Calculated properties

monoclinic Na₂CaPaS₄ (#10) was studied in r2SCAN meta-GGA, where its n(Pa 6d) per atom summed over filled states equals 2.4, its n(Pa 5f) per atom summed over filled states equals 1.8, its mean energy of the filled protactinium 5f states measured from the valence band edge equals -1.24 eV, its n(S 3p) per atom summed over filled states equals 4.9 and its mean energy of the filled sulfur 3p states measured from the valence band edge equals -3.33 eV.
Within r2SCAN meta-GGA, La2Ti3O9 (I23) is found to have a n(O 2p) per atom summed over filled states of 4.8 and a mean energy of the filled oxygen 2p states measured from the valence band edge of -2.00 eV.
monoclinic KMgPO₄ (potassium magnesium phosphate) (#14) was studied in r2SCAN meta-GGA, where its n(K 3p) per atom summed over filled states equals 6.0, its mean energy of the filled potassium 3p states measured from the valence band edge equals -11.11 eV, its n(P 3p) per atom summed over filled states equals 1.0, its mean energy of the filled phosphorus 3p states measured from the valence band edge equals -4.53 eV, its n(O 2p) per atom summed over filled states equals 5.2 and its mean energy of the filled oxygen 2p states measured from the valence band edge equals -2.26 eV.
Within r2SCAN meta-GGA, orthorhombic Y₃RuPt₂InSn₂ (#38) is found to have a n(In 5s) per atom summed over filled states of 1.1, a centroid of the occupied In 5s PDOS (E_F = 0) of -5.91 eV, a n(In 5p) per atom summed over filled states of 2.2, a centroid of the occupied In 5p PDOS (E_F = 0) of -2.50 eV, a n(Sn 5s) per atom summed over filled states of 1.3 and a centroid of the occupied Sn 5s PDOS (E_F = 0) of -7.83 eV.
Within r2SCAN meta-GGA, tetragonal Sc₆Zr₂Ti (#136) is found to have a n(Sc 3d) per atom summed over filled states of 1.8, a centroid of the occupied Sc 3d PDOS (E_F = 0) of -0.99 eV, a n(Zr 4d) per atom summed over filled states of 3.4, a centroid of the occupied Zr 4d PDOS (E_F = 0) of -1.05 eV, a n(Ti 3d) per atom summed over filled states of 2.8 and a centroid of the occupied Ti 3d PDOS (E_F = 0) of -0.95 eV.
triclinic Th(HSO₄)₂(SO₄) (#2) was studied in r2SCAN meta-GGA, where its n(S 3p) per atom summed over filled states equals 1.2, its mean energy of the filled sulfur 3p states measured from the valence band edge equals -6.34 eV, its n(O 2p) per atom summed over filled states equals 4.8 and its mean energy of the filled oxygen 2p states measured from the valence band edge equals -3.04 eV.
hexagonal CeHS (#194) was studied in r2SCAN meta-GGA, where its n(Ce 5d) per atom summed over filled states equals 1.8, its n(Ce 4f) per atom summed over filled states equals 1.2, its mean energy of the filled cerium 4f states measured from the valence band edge equals -0.49 eV, its n(H 1s) per atom summed over filled states equals 1.1, its mean energy of the filled hydrogen 1s states measured from the valence band edge equals -3.74 eV and its n(S 3p) per atom summed over filled states equals 4.6.
monoclinic C₈H₁₈N₂NiS₂ (#7) was studied in r²SCAN+rVV10, where its n(C 2p) per atom summed over filled states equals 2.9, its mean energy of the filled carbon 2p states measured from the valence band edge equals -6.62 eV, its n(S 3p) per atom summed over filled states equals 4.5 and its mean energy of the filled sulfur 3p states measured from the valence band edge equals -2.53 eV.
Within r2SCAN meta-GGA, hexagonal Y₃RhPd₂Sn₃ (#189) is found to have a n(Y 4d) per atom summed over filled states of 2.0, a centroid of the occupied Y 4d PDOS (E_F = 0) of -2.44 eV, a n(Rh 4d) per atom summed over filled states of 8.4, a centroid of the occupied Rh 4d PDOS (E_F = 0) of -2.56 eV, a n(Pd 4d) per atom summed over filled states of 9.3 and a centroid of the occupied Pd 4d PDOS (E_F = 0) of -3.48 eV.
monoclinic AuAlTe₂ (#9) was studied in r²SCAN+rVV10, where its n(Au 5d) per atom summed over filled states equals 9.7, its mean energy of the filled gold 5d states measured from the valence band edge equals -4.28 eV, its n(Al 3p) per atom summed over filled states equals 1.9, its n(Te 5s) per atom summed over filled states equals 1.8, its mean energy of the filled tellurium 5s states measured from the valence band edge equals -11.28 eV and its n(Te 5p) per atom summed over filled states equals 4.4.
Within r2SCAN meta-GGA, monoclinic Ti₈TaNb₂ (#12) is found to have a n(Ti 3d) per atom summed over filled states of 2.9, a centroid of the occupied Ti 3d PDOS (E_F = 0) of -1.22 eV, a n(Ta 5d) per atom summed over filled states of 4.2, a centroid of the occupied Ta 5d PDOS (E_F = 0) of -1.58 eV, a n(Nb 4d) per atom summed over filled states of 4.6 and a centroid of the occupied Nb 4d PDOS (E_F = 0) of -1.49 eV.
Within r2SCAN meta-GGA, BaAlGe (P-6m2) is found to have a n(Ge 4p) per atom summed over filled states of 3.5 and a centroid of the occupied Ge 4p PDOS (E_F = 0) of -2.73 eV.
Within r2SCAN meta-GGA, Mg3Zn2 (P42/mnm) is found to have a n(Zn 3d) per atom summed over filled states of 10 and a centroid of the occupied Zn 3d PDOS (E_F = 0) of -7.74 eV.
Within r2SCAN meta-GGA, tetragonal Sc₅AgIn₄ (#123) is found to have a n(In 5p) per atom summed over filled states of 2.5 and a centroid of the occupied In 5p PDOS (E_F = 0) of -2.54 eV.
Within r2SCAN meta-GGA, orthorhombic La₂IrGe₃ (#69) is found to have a n(Ge 4s) per atom summed over filled states of 1.3, a centroid of the occupied Ge 4s PDOS (E_F = 0) of -8.95 eV, a n(Ge 4p) per atom summed over filled states of 2.8 and a centroid of the occupied Ge 4p PDOS (E_F = 0) of -3.05 eV.
Within r2SCAN meta-GGA, monoclinic Ba₂GaGe (#11) is found to have a n(Ba 5p) per atom summed over filled states of 6.0, a centroid of the occupied Ba 5p PDOS (E_F = 0) of -14.01 eV, a n(Ga 4s) per atom summed over filled states of 1.5, a centroid of the occupied Ga 4s PDOS (E_F = 0) of -5.65 eV, a n(Ga 4p) per atom summed over filled states of 2.7 and a centroid of the occupied Ga 4p PDOS (E_F = 0) of -1.72 eV.
Within r²SCAN+rVV10, triclinic C₂₀H₂₂N₈Pd (#2) is found to have a n(Pd 4d) per atom summed over filled states of 8.7, a mean energy of the filled palladium 4d states measured from the valence band edge of -2.04 eV, a n(C 2p) per atom summed over filled states of 2.8, a mean energy of the filled carbon 2p states measured from the valence band edge of -5.30 eV, a n(N 2p) per atom summed over filled states of 3.5 and a mean energy of the filled nitrogen 2p states measured from the valence band edge of -4.48 eV.
monoclinic CsLaP₄O₁₂ (#4) was studied in r2SCAN meta-GGA, where its n(Cs 5p) per atom summed over filled states equals 6.0, its mean energy of the filled cesium 5p states measured from the valence band edge equals -5.61 eV, its n(La 5d) per atom summed over filled states equals 1.0, its mean energy of the filled lanthanum 5d states measured from the valence band edge equals -3.39 eV, its n(La 4f) per atom summed over filled states equals 0.2 and its mean energy of the filled lanthanum 4f states measured from the valence band edge equals -2.10 eV.
Within r2SCAN meta-GGA, orthorhombic La₃Ni₂Si₃ (#63) is found to have a n(Si 3p) per atom summed over filled states of 2.9 and a centroid of the occupied Si 3p PDOS (E_F = 0) of -2.49 eV.
monoclinic Y₆InGe₂Te₃ (#12) was studied in r²SCAN+rVV10, where its n(Te 5p) per atom summed over filled states equals 4.5 and its centroid of the occupied Te 5p PDOS (E_F = 0) equals -3.56 eV.
triclinic C₈H₁₆F₄O₂Te (#2) was studied in r²SCAN+rVV10, where its n(C 2p) per atom summed over filled states equals 2.9, its mean energy of the filled carbon 2p states measured from the valence band edge equals -4.19 eV, its n(H 1s) per atom summed over filled states equals 0.7, its mean energy of the filled hydrogen 1s states measured from the valence band edge equals -4.59 eV, its n(O 2p) per atom summed over filled states equals 4.4 and its mean energy of the filled oxygen 2p states measured from the valence band edge equals -3.55 eV.
Within r²SCAN+U, tetragonal CaInMo₂O₈ (#82) is found to have a n(In 5s) per atom summed over filled states of 0.6, a mean energy of the filled indium 5s states measured from the valence band edge of -6.72 eV, a n(In 5p) per atom summed over filled states of 0.7, a mean energy of the filled indium 5p states measured from the valence band edge of -5.67 eV, a n(Mo 4d) per atom summed over filled states of 3.4 and a mean energy of the filled molybdenum 4d states measured from the valence band edge of -5.65 eV.
trigonal TlAgTeBr₆ (#149) was studied in r²SCAN+rVV10, where its n(Tl 6s) per atom summed over filled states equals 2.0, its mean energy of the filled thallium 6s states measured from the valence band edge equals -3.86 eV, its n(Tl 6p) per atom summed over filled states equals 0.8, its n(Ag 4d) per atom summed over filled states equals 9.9, its mean energy of the filled silver 4d states measured from the valence band edge equals -2.11 eV and its n(Te 5s) per atom summed over filled states equals 2.0.
Within r²SCAN+rVV10, orthorhombic C₄H₁₄F₅InN₂ (#72) is found to have a n(In 5p) per atom summed over filled states of 0.5, a mean energy of the filled indium 5p states measured from the valence band edge of -2.16 eV, a n(C 2p) per atom summed over filled states of 3.1, a mean energy of the filled carbon 2p states measured from the valence band edge of -2.94 eV, a n(F 2p) per atom summed over filled states of 5.7 and a mean energy of the filled fluorine 2p states measured from the valence band edge of -1.05 eV.
Within r2SCAN meta-GGA, orthorhombic TiNiP₂ (#62) is found to have a n(Ti 3d) per atom summed over filled states of 3.1, a centroid of the occupied Ti 3d PDOS (E_F = 0) of -2.35 eV, a n(Ni 3d) per atom summed over filled states of 8.8, a centroid of the occupied Ni 3d PDOS (E_F = 0) of -2.57 eV, a n(P 3p) per atom summed over filled states of 3.7 and a centroid of the occupied P 3p PDOS (E_F = 0) of -4.12 eV.
Within r²SCAN+rVV10, C7H17Br2MnNO4 (P21) is found to have a n(N 2p) per atom summed over filled states of 3.4, a mean energy of the filled nitrogen 2p states measured from the valence band edge of -8.35 eV, a n(H 1s) per atom summed over filled states of 0.6, a mean energy of the filled hydrogen 1s states measured from the valence band edge of -6.10 eV, a n(Mn 3d) per atom summed over filled states of 5.2 and a mean energy of the filled manganese 3d states measured from the valence band edge of -1.74 eV.
Within r²SCAN+U, CaNiFeO(PO4)2 (Pnma) is found to have a n(Ni 3d) per atom summed over filled states of 8.1, a mean energy of the filled nickel 3d states measured from the valence band edge of -2.32 eV, a n(Fe 3d) per atom summed over filled states of 5.6, a mean energy of the filled iron 3d states measured from the valence band edge of -5.50 eV, a n(P 3p) per atom summed over filled states of 1.0 and a mean energy of the filled phosphorus 3p states measured from the valence band edge of -5.19 eV.
Within r2SCAN meta-GGA, Y6TcO12 (R-3) is found to have a n(Y 4d) per atom summed over filled states of 1.2, a mean energy of the filled yttrium 4d states measured from the valence band edge of -3.28 eV, a n(Tc 4d) per atom summed over filled states of 4.3, a mean energy of the filled technetium 4d states measured from the valence band edge of -5.24 eV, a n(O 2p) per atom summed over filled states of 4.9 and a mean energy of the filled oxygen 2p states measured from the valence band edge of -2.85 eV.
Within r2SCAN meta-GGA, hexagonal Dy₃NiGaS₇ (#173) is found to have a n(Dy 5d) per atom summed over filled states of 1.8, a n(Ni 3d) per atom summed over filled states of 8.5, a mean energy of the filled nickel 3d states measured from the valence band edge of -2.24 eV, a n(Ga 4s) per atom summed over filled states of 0.9, a mean energy of the filled gallium 4s states measured from the valence band edge of -7.93 eV and a n(Ga 4p) per atom summed over filled states of 1.7.
Within r²SCAN+rVV10, tetragonal BaLa₅Se₈ (#82) is found to have a n(Ba 5p) per atom summed over filled states of 6.0, a centroid of the occupied Ba 5p PDOS (E_F = 0) of -14.31 eV, a n(La 5d) per atom summed over filled states of 1.8, a n(La 4f) per atom summed over filled states of 0.2, a centroid of the occupied La 4f PDOS (E_F = 0) of -3.11 eV and a n(Se 4p) per atom summed over filled states of 4.7.
Sc2Zn16Ga (R3m) was studied in r2SCAN meta-GGA, where its n(Ga 4p) per atom summed over filled states equals 3.6 and its centroid of the occupied Ga 4p PDOS (E_F = 0) equals -3.77 eV.
Within r²SCAN+U, monoclinic KTi(SO₄)₂·H₂O (#11) is found to have a n(K 3p) per atom summed over filled states of 6.0, a mean energy of the filled potassium 3p states measured from the valence band edge of -12.54 eV, a n(Ti 3d) per atom summed over filled states of 2.1, a mean energy of the filled titanium 3d states measured from the valence band edge of -3.17 eV, a n(H 1s) per atom summed over filled states of 0.3 and a mean energy of the filled hydrogen 1s states measured from the valence band edge of -9.35 eV.